Compound; Space group; Theory; Remark; Energy of mixing from MgPb2SnS4 and MgPb2SnSe4 in the P2/m structure [meV/atom]
MgPb2SnSe2S2; P2/m; MACE-MPA-0 (machine-learned potential); doubtful: the cell and its end members may not have kept one structure; 13.68